{"formula": "natrite (Na2CO3)", "case": "(001) biaxial strain, ε_∥ = +2.4%, ε_⊥ = 0", "xc": "PBE", "lowest ω_opt(Γ) (< 0 if imaginary) [cm⁻¹]": -81.28, "average high-frequency dielectric constant": 2.300, "n_avg (long-wavelength limit, mean over directions)": 1.516, "experiment": "unstrained Na2CO3 (C2/m): refractive index 1.535 (powder)"}
{"formula": "GaNbO4", "sg": "I-4m2", "xc": "MACE-MPA-0 (machine-learned potential)", "lowest ω_opt(Γ) (< 0 if imaginary) [cm⁻¹]": 110.5}
{"formula": "La3FeAl2O9", "sg": "P4/mmm", "xc": "SevenNet-0 (machine-learned potential)", "lowest ω_opt(Γ) (< 0 if imaginary) [cm⁻¹]": 49.43}
{"formula": "InGa2SbN4", "sg": "P-42m", "xc": "SevenNet-l3i5 (machine-learned potential)", "lowest ω_opt(Γ) (< 0 if imaginary) [cm⁻¹]": 110.5}
{"formula": "Al2AsSb", "sg": "P3m1", "xc": "PBEsol", "lowest ω_opt(Γ) (< 0 if imaginary) [cm⁻¹]": 51.99}
{"formula": "GaAlP2", "sg": "R3m", "xc": "PET-OMat-S (machine-learned potential)", "lowest ω_opt(Γ) (< 0 if imaginary) [cm⁻¹]": 74.39}
{"formula": "LaY", "sg": "P-6m2", "case": "P = 4 GPa", "xc": "LDA", "lowest ω_opt(Γ) (< 0 if imaginary) [cm⁻¹]": 46.03}
{"formula": "HfZr2Nb2O10", "sg": "R-3m", "xc": "MACE-MPA-0 (machine-learned potential)", "lowest ω_opt(Γ) (< 0 if imaginary) [cm⁻¹]": 72.32}
{"formula": "CrTaO4", "sg": "Pmn21", "xc": "PET-OMat-S (machine-learned potential)", "lowest ω_opt(Γ) (< 0 if imaginary) [cm⁻¹]": 60.51}
{"formula": "InTiF4", "sg": "P-43m", "xc": "MACE-MPA-0 (machine-learned potential)", "lowest ω_opt(Γ) (< 0 if imaginary) [cm⁻¹]": -54.14}
{"formula": "Sc2Ti2O7", "sg": "C2/m", "case": "+0.75% uniaxial strain parallel to [100]", "xc": "PBEsol", "lowest ω_opt(Γ) (< 0 if imaginary) [cm⁻¹]": 97.16, "average high-frequency dielectric constant": 4.675, "n_avg (long-wavelength limit, mean over directions)": 2.162}
{"formula": "ordered Cd0.5Hg0.5Se", "sg": "P-4m2", "case": "(001) biaxial strain, ε_∥ = +1%, ε_⊥ = 0", "xc": "SevenNet-l3i5+D3(BJ) (machine-learned potential)", "lowest ω_opt(Γ) (< 0 if imaginary) [cm⁻¹]": 26.99}
{"formula": "cubic antiperovskite Ba3NSb", "sg": "Pm-3m", "xc": "MACE-MPA-0 (machine-learned potential)", "lowest ω_opt(Γ) (< 0 if imaginary) [cm⁻¹]": -79.70}
{"formula": "ordered TiSi0.25Ge0.75", "sg": "Cm", "xc": "MACE-MPA-0 (machine-learned potential)", "lowest ω_opt(Γ) (< 0 if imaginary) [cm⁻¹]": 98.81}
{"formula": "ordered Cd0.5Zn0.5S", "sg": "P3m1", "xc": "PBEsol", "lowest ω_opt(Γ) (< 0 if imaginary) [cm⁻¹]": 52.57}
{"formula": "ZrCoBi", "sg": "F-43m", "xc": "PET-OMAD-S (machine-learned potential)", "lowest ω_opt(Γ) (< 0 if imaginary) [cm⁻¹]": 178.1}
{"formula": "SnSi3C2Ge2", "sg": "Cm", "xc": "MACE-MPA-0 (machine-learned potential)", "lowest ω_opt(Γ) (< 0 if imaginary) [cm⁻¹]": 66.45}
{"formula": "ordered GeS0.5Se0.5", "case": "freestanding sheet", "xc": "PBEsol", "remark": "doubtful: it relaxed to a cell whose proportions differ from the given one's by over 8%", "lowest ω_opt(Γ) (< 0 if imaginary) [cm⁻¹]": 74.54}
{"formula": "CsNaSe", "sg": "F-43m", "xc": "PBE+D3(BJ)+SOC", "lowest ω_opt(Γ) (< 0 if imaginary) [cm⁻¹]": 122.3}
{"formula": "In3PAs2", "sg": "Imm2", "xc": "PET-OMat-S (machine-learned potential)", "lowest ω_opt(Γ) (< 0 if imaginary) [cm⁻¹]": 53.94}
{"formula": "ordered Ga0.75Al0.25As", "sg": "P3m1", "case": "-0.75% uniaxial strain parallel to [0001]", "xc": "PBEsol", "lowest ω_opt(Γ) (< 0 if imaginary) [cm⁻¹]": 46.72}
{"formula": "SnPtS4", "sg": "P3m1", "xc": "r²SCAN+D3(BJ)", "lowest ω_opt(Γ) (< 0 if imaginary) [cm⁻¹]": 26.21, "average high-frequency dielectric constant": 9.077, "n_avg (long-wavelength limit, mean over directions)": 3.013}
{"formula": "ordered Cd0.25Zn0.75O", "sg": "Amm2", "case": "(001)-plane biaxial strain: +4.5%", "xc": "SevenNet-l3i5+D3(BJ) (machine-learned potential)", "lowest ω_opt(Γ) (< 0 if imaginary) [cm⁻¹]": 53.79}
{"formula": "SrAl2SnO6", "sg": "R32", "xc": "SevenNet-l3i5 (machine-learned potential)", "lowest ω_opt(Γ) (< 0 if imaginary) [cm⁻¹]": -215.8}